DFT results

1. Al2Ga2Au3CuTe8 [No. 3]: Boltzmann equation in r2SCAN max-to-min anisotropy ratio of the phonon thermal conductivity at 300 K from r²SCAN BTE calculations 1.14, lattice thermal conductivity along the least conductive direction at 300 K (BTE, r2SCAN) 0.37 W/m·K, mean fractional phonon linewidth at T = 300 K from r²SCAN Boltzmann transport calculations 7.05 %, κl,avg (300 K, phonon BTE, r2SCAN) 0.40 W/m·K
2. V2CrMnSi [P212121]: Boltzmann equation in r2SCAN (remark: without scattering by electrons or spins; metallic, and in good metals electrons carry most of the heat; the lattice part leaves out scattering by electrons, so may be too high) max-to-min anisotropy ratio of the phonon thermal conductivity at 300 K from r²SCAN BTE calculations 1.23, lattice thermal conductivity along the least conductive direction at 300 K (BTE, r2SCAN) 4.54 W/m·K, avg. lattice thermal conductivity (LTC) at 300 K with the r2SCAN meta-GGA 5.1 W/m·K
3. monoclinic Gd2O3 [C2/m]: Boltzmann equation in r2SCAN (remark: without scattering by spins) max-to-min anisotropy ratio of the phonon thermal conductivity at 300 K from r²SCAN BTE calculations 1.32, lattice thermal conductivity along the least conductive direction at 300 K (BTE, r2SCAN) 2.43 W/m·K, avg. lattice thermal conductivity (LTC) at 300 K with the r2SCAN meta-GGA 2.9 W/m·K [experiment: Gd2O3 (Ia-3): thermal conductivity 0.1 W/(cm K)]
4. GaHg2AgTe4 [No. 82]: Boltzmann equation in r2SCAN+rVV10 (remark: without scattering by electrons) max-to-min anisotropy ratio of the phonon thermal conductivity at 300 K from r²SCAN BTE calculations 1.16, lattice thermal conductivity along the least conductive direction at 300 K (BTE, r2SCAN) 0.55 W/m·K, r²SCAN+rVV10 κl,avg at T = 300 K 0.61 W/m·K